First-principles data

formula, case, method, remark, result
interstitial Se inside the layer in free-standing monolayer WSSe (Janus 2H), -, r2SCAN+rVV10, -, stable charge state at midgap Fermi level 0.00 e
phosphosilicate glass with one P to eight Si (modelled as Si32P4O74), "reaction P=O + HF → P(F)-OH of one molecule with one P=O bond, at one 1.45 Å bond picked as typical, with the attacked P bonded to O at 1.45, O at 1.55, O at 1.55 and O at 1.59 Å, and the double bond's O to 1 P", r2SCAN+rVV10, this method missed its lab check on reaction energies; the glass is a bond-switching model, ΔEr with respect to the isolated gas molecule and the empty glass host (exothermic if < 0) 0.04 eV